VTi3C2N2 in P4/mmm
functional: PBEsol
bulk modulus: 298 GPa

Ca2NiAuIn4 in Amm2
functional: r2SCAN
formation energy: -0.53 eV per atom

GaAl2B2P5 in R3m, on the lattice of GaAl2B2As5
functional: r2SCAN
remark: without LO-TO splitting
highest zone-center phonon frequency: 690 cm⁻¹

NbMoGe2 in Imm2
functional: r2SCAN
volume: 17.0 Å³ per atom

dialuminum trisulfide (Al2S3) in R-3
functional: r2SCAN-L
energy relative to the I41md structure: 25.83 meV/atom

TaIrTiAl in F-43m
functional: r2SCAN
remark: not the ground state
density of states within about 0.2 eV of the Fermi level: 0.210 states/eV per atom
mean Fermi velocity: 2.773 10⁵ m/s
spin polarisation near the Fermi level: -21.03 %
largest spin moment on one atom: 1.768 μB

BaCaBeSb2 in Cmc21
functional: PBEsol
formation energy: -0.75 eV per atom

KLuSe2 in P-3m1, +1% biaxial strain in the (10-10) plane
functional: HSE06
calculated smallest direct gap: 3.332 eV

KInH2F4 in I422
functional: mBEEF
hole mass (harmonic mean over directions): 1.033 m_e

Nb3VS10 in Pm
functional: rVV10
volume: 23.1 Å³ per atom

Zr4SiGe3 in Pm
functional: r2SCAN
formation energy: -0.90 eV per atom

NbPd4 in I4/m
functional: r2SCAN
volume: 15.2 Å³ per atom

Zn6SeSTe4 in I222, biaxially strained by -2.4% in the (010) plane, cell otherwise fixed
functional: PET-OMat-S+D3(BJ) (machine-learned potential)
energy relative to the unstrained cell: 12.63 meV/atom
mean in-plane stress, positive in tension: -3.895 GPa

NaSnP in R3m
functional: MACE-MPA-0 (machine-learned potential)
elastic constant C44: 7.24 GPa
Poisson's ratio (Hill average): 0.298

RbLi2PBr6 in R-3
functional: r2SCAN
calculated smallest direct gap: 3.170 eV

Sn7Pb in P-43m
functional: HSE06
bulk modulus: 41 GPa

Mn2Ge in P63/mmc, -0.5% (0001) biaxial strain
functional: PBEsol
net magnetic moment: 1.33 μB per atom

ordered In0.25Al0.75P0.5Sb0.5 in Amm2
functional: PBEsol
formation energy: -0.22 eV per atom

ordered Hf0.75Ti0.25Sn2 in P422
functional: PBEsol
remark: doubtful: the cell and its end members may not have kept one structure
energy of mixing from HfSn2 and TiSn2 in the I4/mcm structure: 2.589 meV/atom

Zn3SnSe4 in I-42m
functional: r2SCAN
lowest optical phonon at the zone centre (negative if imaginary): 39.37 cm⁻¹

TiPtSi in F-43m, +1% biaxial strain in the (001) plane
functional: DD-RSH-CAM
calculated smallest direct gap: 2.432 eV

Ni2AuZn in Cmmm
functional: PBEsol
remark: doubtful
mean Fermi velocity: 3.261 10⁵ m/s

IrNi2Ge4 in R-3m
functional: BEEF-vdW
volume: 15.9 Å³ per atom

cadmium(II) selenide (CdSe) in P3221
functional: RS-DDH
calculated band gap: 1.10 eV
measured: CdSe (phase not stated): band gap 1.7 eV (bulk macrocrystals)